Calculated properties

r²SCAN+rVV10 predicts that La substituting for Mo in 2H-MoSe2 (P63/mmc) (25% La) has a theoretical HOMO-LUMO energy gap ΔE_HL of 0.000 eV.

r2SCAN gives IrBa₂O₆ (Fm3̄m) a mean atomic volume of 15.2 Å3/atom.

PBEsol gives Ga₂ZnPt₂(100) surface (P4/mbm) (3.5 Å film) a vacuum work function of 4.58 eV.

PBEsol gives Ni₇Pd₃ (C2/m) a frequency of the lowest Γ-point optical mode (negative values denote imaginary frequencies) of 97.14 cm^-1.

OFR2 gives a hafnium atom occupying a titanium lattice site (Hf_Ti) in SnNbTi₂ (P4/mmm) (1 in 16) a DOS within ~0.4 eV of E_F of 0.892 states/eV per atom.

WC predicts that Ga₃Al₃Cu₂La₂ (C2) has a theoretical E_gap of 0.00 eV.

PBEsol gives a neutral vacancy on the barium sublattice (V_Ba) in Sn₄Ir₃RhBa₂ (P4̄m2) (30-atom cell) a DOS within ~0.4 eV of E_F of 0.595 states/eV per atom.

HSE12 gives WV₂(101̄0) surface (P6₃/mmc) (8.5 Å film) a vacuum work function of 4.53 eV.